Calculated properties

Formula  Space group  System  Functional  Remark  Result
clean NiSi(010) (Pnma setting, b the shortest axis)  -  surface Si atom (bonded to 4 Ni and Si, and to F of the adsorbate; 0.1 Å above the adsorbate-free surface's top heavy atom) beside reacted CF2 (split into CF (on Ni and Si) and F (on Si)), areal coverage of 0.89 per square nanometer  r²SCAN+rVV10  the thin slab distorts; the surface is metastable, as it has a lower form; other products may be lower  shortest bond length Si-Ni 2.26 Å; longest bond length Si-Ni 2.35 Å; bond length Si-Si 2.58 Å; bond length Si-F (to the adsorbate) 1.61 Å
Cl-terminated Si(001)-(2×1) except at the reaction site  -  reaction SiCl2(g) → SiCl2* (addition to dangling bonds; the Si atom bridges the two sites) at the two atoms of one dimer (bare Si and bare Si), periodic surface cell, 2.36 nm²  HSE06-D3(BJ)//r²SCAN+rVV10  r2SCAN+rVV10 missed its lab check on barriers; a barrierless path may exist; a lower path may exist; the saddle may be that of another motion  activation barrier (from the adsorbed state) 0.14 eV; transition-state energy (relative to the separated reactants) -1.65 eV; reverse barrier 0.99 eV
the gas-phase dissociative ionization e⁻ + TeHF → TeF + H⁺ + 2 e⁻  -  -  ωB97M-V//ωB97X-D3(BJ)  not checked against measurements  thermochemical threshold energy at 0 K 16.04 eV
monoclinic gallium(III) oxide  -  gallium-site aluminum, neutral defect on the tetrahedral Ga site, concentration 1 × 10²⁰ cm⁻³  r²SCAN + T-matrix and Boltzmann transport  this method missed its lab check; the longest shear waves are probably too slow  mean phonon-defect scattering rate from the mass change alone (1 THz) 0.029 ns⁻¹
tetragonal copper dialuminide  I4/mcm  hydrogen hopping between interstitial positions, quantum tunneling not included, unspecified crystallographic direction  r²SCAN + harmonic transition-state theory  not checked against measurements; in at least one functional the barrier is too small to resolve; rough, as the barrier is comparable to kT  ratio of deuterium's diffusivity to hydrogen's (100 °C) 0.55; ratio of deuterium's diffusivity to hydrogen's (400 °C) 0.65; ratio of deuterium's diffusivity to hydrogen's (800 °C) 0.69
orthorhombic dinickel silicide  Pnma  oxygen atoms inserted at random interstitial positions, 3.1 defects per 100 lattice sites  r²SCAN on PBEsol geometries  -  density of states at the Fermi level 0.40 states/(eV atom)
amorphous HfO2 with 6.7 OH per nm²  -  MoO2Cl2 adsorbed on a full inhibitor layer of acetylacetone (enol) (bound by Hacac + OH* → C5H7O2* + H2O; 3.3 per nm²), less one molecule per cell,, 1.19 nm² cell, gas at 10 Pa  transition-state theory on r²SCAN+rVV10  not checked against measurements; one patch of a glass that a learned potential made; with estimated vibrations  log10 of the equilibrium fractional coverage by the intact molecule, ignoring reactions (400 °C) -4.7
monoclinic (P21/c) Hf0.5Zr0.5O2 with Mg on 3.12% of the cation sites and compensating vacancies on 1.56% of the O sites  -  clamped to the polar phase's (001) plane at -1% biaxial strain, in its own lowest orientation, one quasi-random Zr16Hf15MgO63 cell  DFT (r2SCAN)  not checked against measurements  shortest edge of the pseudocubic cell 4.999 Å; middle edge of the pseudocubic cell 5.205 Å; longest edge of the pseudocubic cell 5.337 Å
amorphous InGaZnO4 of low density (4.75 g/cm³)  -  Ga atom (bonded to 5 O; to 4 O without the defect; 3.38 Å from the defect) at interstitial H (charge -1; as H on metal; nearest metals In at 1.7 Å, Zn at 3.2 Å, Ga at 3.4 Å, Ga at 3.7 Å and Zn at 3.8 Å)  DFT (r2SCAN)  such values missed their lab check; a learned potential made the glass; usually not the lowest form at this charge  quadrupole coupling C_Q of ⁷¹Ga 29.7 MHz; field-gradient asymmetry η 0.76
gas-phase reaction Si(CH3)2(N(CH3)2)2 + HOSiH2OSiH2OH → Si(CH3)2(N(CH3)2)(OSiH2OSiH2OH) + HN(CH3)2  -  path: proton relay through the neighboring OH; second reactant: a molecular model of a pair of neighbouring silanols; surface modeled: silica  PBE0-D3(BJ)//ωB97X-D3(BJ)  not checked against measurements; the direct proton transfer may be lower; a far lower saddle may exist  activation enthalpy at 298 K (from separated reactants, singlet path) 55.5 kJ/mol
Ir(111)-(2×2) with 0.25 ML of O in fcc sites  -  Si atom (in Cl2Si; bonded to 2 Cl, and to O and Ir of the surface) of reacted Si2Cl6 (split into Cl2Si (on Ir and O), Cl3OSi (with O from the slab, on Ir) and Cl (on Ir)), areal coverage of 0.98 per square nanometer  r²SCAN on r²SCAN+rVV10 geometries  other products may be lower  Bader charge of Si (ground state) 2.52 e; Bader charge of Si (with the core hole, counting its charge) 1.79 e; adsorbate's gain of Bader electrons with the core hole (which overstates the charge transfer) 1.30
TiN(100) (clean surface)  -  Si atom (bonded to C and 3 Cl, and to N of the surface) of intact adsorbed Si(nPr)Cl3, areal coverage of 0.86 per square nanometer  r²SCAN on r²SCAN+rVV10 geometries  at best metastable, as a reacted form is lower; a bond of the surface opens  Bader charge of Si (ground state) 2.76 e; Bader charge of Si (with the core hole, counting its charge) 1.89 e; adsorbate's gain of Bader electrons with the core hole (which overstates the charge transfer) 0.91
interstitial O in amorphous Ga-Zn oxide (Ga:Zn = 1:5)  -  at a site where it rests at charge 0 as a peroxide ion, with O bonded to Ga at 1.94 Å, Zn at 2.05 Å, Zn at 2.23 Å, and O bonded to Zn at 1.97 Å, Zn at 2.14 Å, Fermi level at the conduction band minimum, against ½O2  hybrid DFT (HSE06)  a learned potential made the glass; not checked against measurements, and a related check on crystals missed; a single hole may be bound too weakly; one site in one model; a lower form of another sort isn't counted  formation energy (charge -1) 0.15 eV
gaseous IrI(CO)3  -  name: tricarbonyliodoiridium  CCSD(T)//ωB97X-D3(BJ)  not checked against measurements  vertical ionization energy 8.65 eV; adiabatic ionization energy 8.66 eV; adiabatic electron affinity 1.70 eV
single Ni atom on free-standing monolayer 1H-MoS₂ with one S of the top layer substituted by O  -  -  RPBE on r²SCAN+rVV10 geometries  not checked against measurements  barrier to pass through the sheet from where it lands (from above) 3.98 eV; barrier to pass through the sheet from where it lands (from below) 4.50 eV
Si₀.₅Ge₀.₅(100)-2×1 capped with one Cl per dimer atom  -  etch step (*Si)SiCl3 + Cl(g) → *Si• + SiCl4(g) (Cl• breaking the last Si-Si back bond; once the site has reacted with 2 Cl2), 1.22 nm^2 surface supercell  RPBE//r²SCAN+rVV10  not checked against measurements; includes the strain of a crowded layer; one random arrangement of the alloy; other bonds change too  desorption energy of the gaseous product -0.19 eV